* fcc Cu Σ19(331)[1-10] STGB containing a solute Co atom, substituting for Cu on the boundary plane, one solute atom per 1.11 nm²: DFT-r2SCAN (remark: this method missed its lab check) energy change on moving the solute from a substitutional site in bulk Cu to the segregation site 0.07 eV
* Si0.5Ge0.5(100)-(2×1), with one F on each dimer atom, etch step (*Si)2(*SiF)GeF + F2(g) → (*Si)2GeF2 + *SiF2 (F2 breaking the Ge-Si dimer bond), at a site where one Ge atom starts bonded to F at 1.74, Si at 2.40, Si at 2.41, Si at 2.46 Å, 1.22 nm² cell: RPBE//r2SCAN+rVV10 (remark: not checked against measurements; one random arrangement of the alloy) reaction energy relative to the separated reactants -6.51 eV
* single W adatom on a pseudomorphic Ta monolayer on W(110): RPBE (remark: the same calculation in r2SCAN+rVV10 missed its lab check on metal adatoms; the added element's arrangement is assumed) adsorption energy relative to the free atom (negative = bound) -5.472 eV
* 2H-MoS2, nickel at the molybdenum position, with the pure elements as reservoirs: DFT-HSE06 (remark: a lower state may be missing; a hybrid suits this metal reservoir poorly; not checked against measurements) formation energy with the Fermi level at midgap 4.65 eV, defect charge state q (EF at midgap) -1 e, formation energy in the -1 charge state with the Fermi level at the valence band maximum 5.38 eV, formation energy in the -2 charge state with the Fermi level at the valence band maximum 6.66 eV